DFT results

AuCu3-type In3Y(111) [Pm-3m, no. 221]; DFT-PBE; surface energy per unit area 0.61 J m-2
AlCl6Cs2Na [Fm-3m, no. 225]; r2SCAN+rVV10; ρ 3.33 g/cm3; formation energy ΔE_cp relative to the most competing phases -9 meV atom⁻¹; energy of cohesion 3.61 eV atom⁻¹
CdGa2S2Se2 [C2, no. 5]; HSE06+D3; net spin moment 0.00 μB/atom
Y2Al5C5 [P-6m2]; DFT-PBEsol; volume per atom 13.2 Å^3/atom
Ge incorporated in Si(001) at ε = −3% under Sb exposure with Δμ(Sb) = −0.3 eV; DFT-r2SCAN; γ 0.674 J m-2; chemical potential at which the surface clears -0.983 eV; separation from the nearest phase boundary 0.68 eV
SnS, doped with 10^20.22 cm⁻³ Na, grown at 700 °C with anion share 1; VASP (PBEsol with hybrid band edges); log10 hole carrier concentration (cm-3) 20.24; thermal ionisation energy of the acceptor 0.00140 eV; base-10 logarithm of the compensating charge per cubic centimeter 16.04; log10 of the solubility limit in cm⁻³ 20.55; supersaturation (μ − μ_sat) -0.172 eV
ZrO2: monoclinic ZrO2 with 1 C and 2 Y added, and 2 Zr removed, structure d07d5f; our DFT code (PBEsol); total energy change from the initial state -0.96 eV
Bi2O9Te3 [P63/m, no. 176]; DFT-r2SCAN; net spin moment 0.00 μB/atom
BrNdS [P21/c, no. 14]; DFT-r2SCAN; ρ 4.96 g/cm3; formation energy ΔE_cp relative to the most competing phases -16 meV atom⁻¹ [experiment: density = 5.1 g/cm³ (monoclinic, X-ray density)]
B6Ta2Ti [P6/mmm, no. 191]; DFT-r2SCAN; formation enthalpy -0.86 eV atom⁻¹
HN4Ta3 [P-3m1, no. 164], no spin; r2SCAN+rVV10; volume per atom 10.2 Å^3/atom
AsB4P3 [P3m1, no. 156]; DFT-r2SCAN; ρ 3.61 g/cm3; formation energy ΔE_cp relative to the most competing phases 24 meV atom⁻¹; energy of cohesion 5.10 eV atom⁻¹
SnSe, doped with 10^19.55 cm⁻³ Na, grown at 575 °C with anion share 1; HSE (33% exact exchange) defect energies in mass action (remark: in holes, at the solubility limit); base-10 logarithm of the doping limit per cm³ 19.84
Ba3Ca2LaSi3(001) [P4/nmm, no. 129]; DFT-PBE; surface energy per unit area 0.36 J m-2
AlPO4 (ATO, 315 K, 4 bar), 10% CF4 in N2, emptied to 0.02 bar; VASP (rev-vdW-DF2); adsorption working capacity 0.542 mmol/g
ruthenium with successive overlayers of Co3, Cu1 and Ag1 (strain +0.5%); Quantum ESPRESSO (ultrasoft); work function (WF) 4.62 eV; work per unit area to detach the cap 3.83 J m-2
Bi3Cl4O4Y [Pmm2, no. 25]; r2SCAN+D4; minimum energy spacing between the highest and second-highest valence bands near the band edge 0.21 eV; effective hole mass m_h* along the direction of smallest mass 0.76 mₑ; highest hole effective mass in any crystal direction 48.05 mₑ; energy separation to the next band at the valence band maximum 0.32 eV
IrLi2(11-20) [P6/mmm, no. 191]; DFT-PBE; WF 3.86 eV
Si2Th3 [P4/mbm, no. 127]; DFT-PBE; net spin moment 0.00 μB/atom
AlB2-type TiB2 [P6/mmm], (10-11) surface; DFT-r2SCAN; surface energy per unit area 3.24 J m-2
ZSM-22-type SiO2 (TON) with 1 NH linkages; our DFT code (PBE-D3); bulk modulus 22.9 GPa; refractive index n 1.457; ε_static 3.68
Tl2Ti2O7 [Fd-3m]; r2SCAN+rVV10; volume per atom 11.7 Å^3/atom
Al6Nb30OSn18 [P-62m, no. 189], no spin; DFT-r2SCAN; ρ 8.33 g/cm3; energy of cohesion 5.27 eV atom⁻¹; electronic DOS g(E_F) 0.402 per eV per atom
BaAlGe [P-6m2], (10-11) surface; PET-MAD; transition-state energy E_TS for dissociative adsorption of NH3 (ML force field for both relaxation and energies) 0.27 eV; machine learning force field (MLFF) energy of nondissociative NH3 adsorption at MLFF-relaxed geometries -0.69 eV; MLIP energy of adjacent coadsorbed NH3 fragments (MLIP-relaxed structures) -0.52 eV
Ge4O14Pb3TiZn [C2, no. 5]; DFT-r2SCAN; formation enthalpy -1.87 eV atom⁻¹
Al2O3: α-Al2O3 with 1 C and 2 H added, structure f64990; our DFT code (PBEsol); total energy change from the initial state -0.06 eV
thallium trichlorostannate [Pnma, no. 62]; r2SCAN+rVV10; volume per atom 28.0 Å^3/atom
calcium hydride iodide [P4/nmm, no. 129]; r2SCAN+rVV10; ρ 3.97 g/cm3; formation energy ΔE_cp relative to the most competing phases -33 meV atom⁻¹; energy of cohesion 3.31 eV atom⁻¹ [experiment: density = 3.65 g/cm³ (PbClF type, 298 K)]
GaAs strained by +0% and capped with AlGaAs2, anion layer first; VASP (LAK) (remark: positive if it keeps its carrier in the second material); valence band discontinuity 0.284 eV; CB offset 0.0989 eV
AsGe9 [P3m1, no. 156]; r2SCAN+rVV10; net spin moment 0.00 μB/atom
F–Si(NH)–O–Si–F dimer under +0.5% strain; r2SCAN ΔSCF with a full core hole; right-atom Si 2p core level shift 1.87 eV
Bi2CsPd3 [P-3m1, no. 164]; r2SCAN+rVV10; volume per atom 26.9 Å^3/atom